crystal, system, theory, remark, κ_lat at 300 K with boundary scattering (L = 20 nm) [W/m-K], κ_lat at 300 K with boundary scattering (L = 100 nm) [W/m-K], κ_lat at 300 K with boundary scattering (L = 1000 nm) [W/m-K]
beta-SiC, "point defect Al_{C}, q = +3, spin moment 2 μB, Al relaxed off-site into an interstitial-vacancy-like configuration, defect density 1e20 cm⁻³, without phonon-carrier scattering", r2SCAN + T-matrix and Boltzmann transport, this method missed its lab check on dopants that give free carriers; the defect's scattering is probably a little low; leaves out scattering by the defect's spin or reorientation; may not be converged in the phonon mesh, 25.0, 47.0, 73.4